* NbMo$_{6}$ (R-3m, no. 166), (0001) in-plane biaxial strain of +2.4%, no out-of-plane cell relaxation: PBEsol density of states within about 0.2 eV of the Fermi level 0.547 states/eV per atom, energy relative to the unstrained cell 30.37 meV/atom, mean in-plane stress, positive in tension 12.79 GPa